DFT results

DFT-PBEsol run on LiCuGa2Se2S2 (C2) finished: aggregate compressional wave velocity VP = 4.662 km s⁻¹, polycrystalline transverse sound velocity = 2.465 km s⁻¹, ΘD (elastic) = 300.9 K